Simulation summary

At the HSE06 level, K2NaInI4 (space group P2/m) (+1.5% uniaxial strain along [010], other dimensions held) shows a computed E_gap of 3.5 eV. According to MACE-MPA-0 (machine-learned potential), tetragonal MnFeAl2 (space group P4/mmm) has a stiffness matrix element C44 of 133.1 GPa, a polycrystalline Poisson's ratio ν (Hill average) of 0.251, a polycrystalline longitudinal elastic wave velocity v_l of 6.338 km/s, a transverse sound velocity v_t of the polycrystalline aggregate of 3.654 km/s and a Debye temperature from elastic constants of 521.3 K. At the HSE06 level, NaScCdCl6 (space group P3) shows a computed smallest direct gap of 3.898 eV. According to PET-MAD-S 1.6 (machine-learned potential), orthorhombic GaAl3SbAs3 (space group Pmm2) has a formation energy per atom of -0.5 eV/atom.